Computed values

compound & space group & system & functional & calculated excess of the least direct gap over the band gap with spin-orbit coupling [eV] \\
\hline
CsLiPtSe3 & P21/m & gap: HSE06, wavelength: 589, thickness: 500 & HSE06 (with PBE's spin-orbit coupling added) & 0.30 \\
BeIn2At4 & P21 & gap: HSE06, wavelength: 589, thickness: 500 & HSE06 (with PBE's spin-orbit coupling added) & 0.04 \\